Simulation summary

Formula	Space group	Theory	Result
CsLi2Bi	Pmmn	HSE06	computed smallest valence-to-conduction band separation at the same k-point 0.90 eV
As1 La1 Te1	Pnma	r2SCAN	volumetric mass density 6.53 g/cc; decomposition energy (negative if stable) -47 meV atom⁻¹